{"formula": "amorphous In-Ga-Zn oxide (In:Ga:Zn = 1:3:6)", "case": "O atom (bonded to 1 Ga and 2 Zn; 1.73 Å from the defect) at interstitial H (charge +1; as a hydroxyl; nearest metals Zn at 2.4 Å, Zn at 2.5 Å, Zn at 2.7 Å, Ga at 2.9 Å and In at 2.9 Å)", "xc": "HSE06 on r²SCAN geometries", "remark": "such values missed their lab check; a learned potential made the glass", "quadrupole coupling C_Q of ¹⁷O [MHz]": -4.24}
{"formula": "amorphous In-Ga-Zn-O (In:Ga:Zn = 5:1:6)", "case": "O atom (bonded to 1 In, 1 Ga and 2 Zn; 2.79 Å from the defect) at an O vacancy holding two H (charge 0; as two H on metals; the missing O was bonded to 3 In; nearest metals In at 2.0 Å, In at 2.4 Å, In at 2.5 Å, In at 2.6 Å and In at 3.1 Å)", "xc": "r²SCAN", "remark": "such values missed their lab check; a learned potential made the glass; includes a lasting rearrangement of the glass", "quadrupole coupling C_Q of ¹⁷O [MHz]": -2.92, "field-gradient asymmetry η": 0.11}
{"formula": "amorphous In-Ga-Zn-O (In:Ga:Zn = 2:1:1)", "case": "O atom (bonded to 4 In; 3.34 Å from the defect) at interstitial H (charge -1; as a hydroxyl; nearest metals Zn at 2.5 Å, Zn at 2.6 Å, In at 2.6 Å, In at 2.8 Å and Ga at 2.8 Å)", "xc": "LAK on r²SCAN geometries", "remark": "such values missed their lab check; a learned potential made the glass; metals trap two of the electrons, and in HSE06 such forms are almost never as stable as charge +1; includes a lasting rearrangement of the glass; the sign means little, as η is near 1", "quadrupole coupling C_Q of ¹⁷O [MHz]": -2.67}
{"formula": "amorphous In-Ga-Zn-O (In:Ga:Zn = 4:2:3)", "case": "O atom (bonded to 2 In and 1 Ga; 3.24 Å from the defect) at an O vacancy holding two H (charge +2; as one H on metal and a hydroxyl; the missing O was bonded to 2 In and 2 Ga; nearest metals Ga at 1.8 Å, Ga at 2.2 Å, In at 2.4 Å, In at 2.5 Å and Zn at 3.5 Å)", "xc": "HSE06 on r²SCAN geometries", "remark": "such values missed their lab check; a learned potential made the glass", "quadrupole coupling C_Q of ¹⁷O [MHz]": 4.56}
{"formula": "amorphous In-Ga-Zn oxide (In:Ga:Zn = 5:1:3)", "case": "O atom (bonded to 3 In; 3.38 Å from the defect) at an O vacancy holding one H (charge -1; as H on metal; the missing O was bonded to 1 Ga and 2 Zn; nearest metals In at 1.6 Å, In at 1.8 Å, Zn at 1.9 Å, Zn at 3.5 Å and In at 3.6 Å)", "xc": "r²SCAN", "remark": "such values missed their lab check; a learned potential made the glass; it may ionize in a larger cell; metals trap two of the electrons, and in HSE06 such forms are almost never as stable as charge +1", "quadrupole coupling C_Q of ¹⁷O [MHz]": 4.07, "field-gradient asymmetry η": 0.34}
{"formula": "amorphous In-Ga-Zn-O (In:Ga:Zn = 2:2:1)", "case": "O atom (bonded to 2 Ga and 2 Zn at 1.89 to 2.17 Å), quenched, defect-free, sample ID 6", "xc": "HSE06 on r²SCAN geometries", "remark": "such values missed their lab check; a learned potential made the glass", "quadrupole coupling C_Q of ¹⁷O [MHz]": 4.41}
{"formula": "amorphous indium gallium oxide with an atomic In:Ga ratio of 2:1", "case": "O atom (bonded to 4 In at 2.07 to 2.28 Å), quenched, defect-free, sample ID 2", "xc": "r²SCAN", "remark": "such values missed their lab check; a learned potential made the glass", "quadrupole coupling C_Q of ¹⁷O [MHz]": -1.80, "field-gradient asymmetry η": 0.27}
{"formula": "amorphous indium gallium oxide with an atomic In:Ga ratio of 1:1", "case": "O atom (bonded to 4 In at 2.18 to 2.30 Å), quenched, defect-free, sample ID 4", "xc": "r²SCAN with semicore states", "remark": "such values missed their lab check; a learned potential made the glass", "quadrupole coupling C_Q of ¹⁷O [MHz]": 4.44}
{"formula": "amorphous In-Ga-Zn-O (In:Ga:Zn = 1:1:4)", "case": "O atom (bonded to 4 Zn; 2.95 Å from the defect) at interstitial H (charge -1; as a hydroxyl; nearest metals Zn at 2.5 Å, Zn at 2.5 Å, Zn at 2.5 Å, Zn at 2.6 Å and Zn at 3.1 Å)", "xc": "HSE06 on r²SCAN geometries", "remark": "such values missed their lab check; a learned potential made the glass; metals trap two of the electrons, and in HSE06 such forms are almost never as stable as charge +1; the sign means little, as η is near 1", "quadrupole coupling C_Q of ¹⁷O [MHz]": 3.42}
{"formula": "amorphous Ga-Zn oxide (Ga:Zn = 1:5)", "case": "O atom (bonded to 1 Ga and 2 Zn; to 1 Ga and 3 Zn without the defect; 3.91 Å from the defect) at an O vacancy (charge +2; the missing O was bonded to 4 Zn; nearest metals Zn at 2.3 Å, Zn at 2.7 Å, Zn at 2.8 Å, Zn at 3.4 Å and Zn at 3.7 Å)", "xc": "LAK on r²SCAN geometries", "remark": "such values missed their lab check; a learned potential made the glass", "quadrupole coupling C_Q of ¹⁷O [MHz]": -3.87}
{"formula": "amorphous In₂O₃", "case": "O atom (bonded to 3 In at 2.14 to 2.27 Å), quenched, defect-free, sample ID 2", "xc": "HSE06 on r²SCAN geometries", "remark": "such values missed their lab check; a learned potential made the glass; the sign means little, as η is near 1", "quadrupole coupling C_Q of ¹⁷O [MHz]": -4.06}
{"formula": "amorphous In-Ga-Zn-O (In:Ga:Zn = 3:1:2)", "case": "O atom (bonded to 2 In and 2 Zn; 3.60 Å from the defect) at an O vacancy (charge +2; the missing O was bonded to 4 In; nearest metals In at 2.0 Å, In at 2.3 Å, In at 2.4 Å, In at 2.4 Å and Ga at 3.3 Å)", "xc": "r²SCAN", "remark": "such values missed their lab check; a learned potential made the glass; includes a lasting rearrangement of the glass", "quadrupole coupling C_Q of ¹⁷O [MHz]": 2.24, "field-gradient asymmetry η": 0.38}
{"formula": "low-density non-crystalline InGaZnO₄ (mass density 4.75 g/cm³)", "case": "O atom (bonded to 1 In, 1 Ga and 1 Zn at 1.82 to 2.08 Å), quenched, defect-free, sample ID 4", "xc": "r²SCAN with semicore states", "remark": "such values missed their lab check; a learned potential made the glass", "quadrupole coupling C_Q of ¹⁷O [MHz]": 3.67}
{"formula": "amorphous gallium zinc oxide with an atomic Ga:Zn ratio of 1:2", "case": "O atom (bonded to 4 Zn at 1.93 to 2.02 Å), quenched, defect-free, sample ID 1", "xc": "LAK on r²SCAN geometries", "remark": "such values missed their lab check; a learned potential made the glass", "quadrupole coupling C_Q of ¹⁷O [MHz]": -1.72}
{"formula": "amorphous In-Ga-Zn-O (In:Ga:Zn = 10:1:1)", "case": "O atom (bonded to 4 In; to 3 In without the defect; 2.54 Å from the defect) at an O vacancy holding two H (charge 0; as two H on metals; the missing O was bonded to 3 In and 1 Zn; nearest metals In at 2.1 Å, In at 2.2 Å, Zn at 2.3 Å, In at 3.1 Å and In at 3.2 Å)", "xc": "r²SCAN", "remark": "such values missed their lab check; a learned potential made the glass; the sign means little, as η is near 1", "quadrupole coupling C_Q of ¹⁷O [MHz]": 1.50, "field-gradient asymmetry η": 0.93}
{"formula": "amorphous Ga-Zn oxide (Ga:Zn = 1:1)", "case": "O atom (bonded to 1 Ga and 2 Zn; 3.43 Å from the defect) at interstitial H (charge -1; as H on metal; nearest metals Ga at 1.6 Å, Ga at 2.2 Å, Ga at 3.0 Å, Zn at 3.1 Å and Zn at 3.3 Å)", "xc": "LAK on r²SCAN geometries", "remark": "such values missed their lab check; a learned potential made the glass; usually not the lowest form at this charge", "quadrupole coupling C_Q of ¹⁷O [MHz]": 4.71}
{"formula": "amorphous indium zinc oxide with an atomic In:Zn ratio of 1:1", "case": "O atom (bonded to 1 In and 3 Zn; 2.89 Å from the defect) at interstitial H (charge -1; as H on metal; nearest metals Zn at 1.7 Å, In at 1.8 Å, In at 3.1 Å, Zn at 3.1 Å and In at 3.3 Å)", "xc": "HSE06 on r²SCAN geometries", "remark": "such values missed their lab check; a learned potential made the glass; usually not the lowest form at this charge; includes a lasting rearrangement of the glass", "quadrupole coupling C_Q of ¹⁷O [MHz]": 3.07}
{"formula": "amorphous indium zinc oxide with an atomic In:Zn ratio of 1:3", "case": "O atom (bonded to 1 In and 3 Zn; 3.37 Å from the defect) at interstitial H (charge -1; as H on metal; nearest metals Zn at 1.7 Å, Zn at 1.7 Å, Zn at 2.9 Å, In at 2.9 Å and Zn at 3.1 Å)", "xc": "r²SCAN", "remark": "such values missed their lab check; a learned potential made the glass; usually not the lowest form at this charge", "quadrupole coupling C_Q of ¹⁷O [MHz]": 1.95, "field-gradient asymmetry η": 0.44}
{"formula": "amorphous In-Ga-Zn oxide (In:Ga:Zn = 1:2:1)", "case": "O atom (bonded to 1 In and 2 Ga at 1.84 to 2.24 Å), defect-free, quenched sample 3", "xc": "HSE06 on r²SCAN geometries", "remark": "such values missed their lab check; a learned potential made the glass", "quadrupole coupling C_Q of ¹⁷O [MHz]": 5.77}
{"formula": "amorphous indium gallium oxide with an atomic In:Ga ratio of 1:2", "case": "O atom (bonded to 2 In and 1 Ga; 2.82 Å from the defect) at interstitial H (charge +1; as a hydroxyl; nearest metals Ga at 2.5 Å, In at 2.6 Å, In at 2.6 Å, In at 2.9 Å and In at 2.9 Å)", "xc": "r²SCAN", "remark": "such values missed their lab check; a learned potential made the glass; includes a lasting rearrangement of the glass", "quadrupole coupling C_Q of ¹⁷O [MHz]": 4.24, "field-gradient asymmetry η": 0.55}
{"formula": "amorphous In-Ga-Zn-O (In:Ga:Zn = 1:3:2)", "case": "O atom (bonded to 1 Ga and 3 Zn; 3.45 Å from the defect) at an O vacancy holding one H (charge +1; as H on metal; the missing O was bonded to 1 In, 1 Ga and 2 Zn; nearest metals Ga at 1.8 Å, Zn at 1.9 Å, In at 2.4 Å, Zn at 2.6 Å and Ga at 3.6 Å)", "xc": "r²SCAN", "remark": "such values missed their lab check; a learned potential made the glass", "quadrupole coupling C_Q of ¹⁷O [MHz]": -2.84, "field-gradient asymmetry η": 0.58}
{"formula": "amorphous In-Ga-Zn-O (In:Ga:Zn = 2:1:2)", "case": "O atom (bonded to 3 In; to 2 In and 1 Zn without the defect; 3.53 Å from the defect) at an O vacancy (charge +2; the missing O was bonded to 1 In and 3 Zn; nearest metals Zn at 1.8 Å, Zn at 2.7 Å, In at 3.1 Å, Zn at 3.5 Å and Ga at 3.6 Å)", "xc": "LAK on r²SCAN geometries", "remark": "such values missed their lab check; a learned potential made the glass; includes a lasting rearrangement of the glass; the sign means little, as η is near 1", "quadrupole coupling C_Q of ¹⁷O [MHz]": -4.39}
{"formula": "amorphous Ga₂O₃", "case": "O atom (bonded to 3 Ga at 1.85 to 1.98 Å), quenched, defect-free, sample ID 2", "xc": "r²SCAN", "remark": "such values missed their lab check; a learned potential made the glass", "quadrupole coupling C_Q of ¹⁷O [MHz]": 3.88, "field-gradient asymmetry η": 0.77}
{"formula": "amorphous gallium zinc oxide with an atomic Ga:Zn ratio of 2:1", "case": "O atom (bonded to 2 Ga and 1 Zn at 1.86 to 2.06 Å), quenched, defect-free, sample ID 1", "xc": "r²SCAN", "remark": "such values missed their lab check; a learned potential made the glass", "quadrupole coupling C_Q of ¹⁷O [MHz]": 5.15, "field-gradient asymmetry η": 0.33}